Formula  Symmetry  System  experiment  Functional  Remark  net magnetic moment μ [Bohr magnetons per atom]
Hf4Fe3Pt intermetallic  Pmmm  -  -  DFT-PBEsol  -  0.20
Al5Pt4Mn intermetallic  P4/mmm  -  -  DFT (LDA)  -  0.18
C10H8Cl2CuI2N2  P-1  +1.5% uniaxial strain along [100], other dimensions held  -  HSEsol  -  0.04
KCdCrBr6  P312  -  -  DFT-r2SCAN  -  0.33
Cs2FeBrF6  I4/mmm  +2.4% uniaxial strain along [110], other dimensions held  -  DFT-r2SCAN  -  0.50
MnNi3Co2 intermetallic  Amm2  -  -  v2-sregTM  -  1.33
lanthanum iron cobalt oxide (La2FeCoO6)  R-3  -  -  HSEsol  -  0.50
Co2PtNi intermetallic  Amm2  -3% biaxial strain in the (100) plane  -  SOGGA  -  1.13
Pd3NiZn2 intermetallic  P4/mmm  -  -  DFT-r2SCAN  -  0.16
manganese boride (Mn3B4)  Immm  -  -  DFT (LDA)  -  0.57
Co3NiAl2  Cm  +1.6% biaxial strain in the (100) plane  -  OFR2  -  0.60
FeIrNiAl intermetallic  Pmmm  -  -  DFT-PBEsol  -  0.88
magnesium nickel oxide (MgNi2O4)  Cmcm  on the lattice of MgTi2O4  -  DFT-HSE06  -  0.29
Co  P4132  -3.6% biaxial strain in the (001) plane  unstrained Co (fcc): saturation moment per atom 1.75 μB (total moment, extrapolated to 0 K from data above 722 K, magnetisation)  DFT-PBEsol  -  1.59
titanium manganese cadmium carbide (Ti2MnCdC)  I4/mmm  on the lattice of Sc2MnCdC  -  DFT-HSE06  -  0.41
Mg2Mn2S3Se  Cm  -  -  TASK  -  0.00
manganese metagermanate ilmenite  -  -1.5% biaxial strain in the (0001) plane  -  DFT-r2SCAN  -  0.00
Ba3Ce4O9  R3  -  -  PBEsol+SOC  -  0.24
CrAl intermetallic  Fd-3m  -1.5% biaxial strain in the (110) plane  -  DFT-HSE06  -  0.00
potassium cobalt telluride (K2CoTe2)  Ibam  spins alternating (010) planes  -  DFT-PBEsol  -  0.00
Cr2Rh3 intermetallic  I4/mmm  -  -  TM  -  0.95
BaFeGeO6  P312  -  -  vdW-DF-C09  -  0.22
manganese diphosphide  P6/mmm  -  -  DFT (LDA)  not the ground state  0.00
barium cerium cobalt oxide (BaCeCo2O6)  P4/mmm  at 6 GPa  -  DFT-r2SCAN  -  0.00
manganese iridium germanide (MnIr2Ge)  Fm-3m  on the lattice of ZnIr2Ge  -  PBEsol+SOC  -  1.17
Cu2ZnTiS2Se2  Ama2  -  -  DFT-r2SCAN  -  0.03
La3Ni2O7  I4/mmm  -  -  r²SCAN-L  -  0.24
Y2Mo2O7  Fd-3m  +1% biaxial strain in the (001) plane  -  DFT-HSE06  -  0.36
iridium cobalt lead oxide (IrCoPbO6)  P-31m  -  -  DFT-PBEsol  -  0.09
calcium iron chloride (CaFeCl5)  C2/c  -  -  DFT-HSE06  not the ground state  0.71
FePt3Pd3 intermetallic  Cm  -  -  DFT-HSE06  -  0.82
NbRhCo4 intermetallic  F-43m  spins tetrahedral  -  AM05  -  0.00